crystal; symmetry; method; density of electronic states g(E) within roughly 0.4 eV on either side of the Fermi level [states/eV per atom]; DOS spin polarization near EF [%]; largest on-site spin moment [μB]; mixing energy relative to PdCu₄Ni₂ and PdFe₄Ni₂ in the P-1 structure [meV atom⁻¹]
PdFe₃CuNi₂; P1; r2SCAN; 0.685; -60.55; 3.096; -2.709